Calculated properties

r2SCAN+D3(BJ) run on ZrBr3 in P6_3/mcm, (11-20) in-plane biaxial strain of +2.4% finished: strain along the (11-20) plane normal = -0.971 %
GGA-PBEsol run on W2MoO9 in P-3m1, (11-20) in-plane biaxial strain of -1.2% finished: strain along the (11-20) plane normal = 0.959 %
GGA-PBE run on hcp Au in P6_3/mmc, (11-20) in-plane biaxial strain of +1.6% finished: strain along the (11-20) plane normal = -2.628 %
GGA-PBE run on HgZnSe2 in R3m, (11-20) in-plane biaxial strain of +0.8% finished: strain along the (11-20) plane normal = -0.719 %
GGA-PBE run on Ga2PSb in R3m, (11-20) in-plane biaxial strain of -3.6% finished: strain along the (11-20) plane normal = 2.416 %
GGA-PBE run on GaFeO3 in R32, (11-20) in-plane biaxial strain of +1.2% (remark: not the ground state) finished: strain along the (11-20) plane normal = -1.053 %
GGA-PBE run on MnZn4S5 in P3m1, (11-20) in-plane biaxial strain of -0.8% finished: strain along the (11-20) plane normal = 0.700 %
GGA-PBEsol run on Cd2ZnSe3 in P3m1, (11-20) in-plane biaxial strain of +1.5% finished: strain along the (11-20) plane normal = -1.525 %
GGA-PBEsol run on NiO in R-3m, (11-20) in-plane biaxial strain of +1% finished: strain along the (11-20) plane normal = -1.068 %
GGA-PBEsol run on CsGeI3 in R3m, (11-20) in-plane biaxial strain of -1% finished: strain along the (11-20) plane normal = 0.720 %
GGA-PBEsol run on HgZnSSe in P3m1, (11-20) in-plane biaxial strain of -0.5% finished: strain along the (11-20) plane normal = 0.571 %
r²SCAN run on 19H-SiC, (11-20) in-plane biaxial strain of +0.75% finished: strain along the (11-20) plane normal = -0.210 %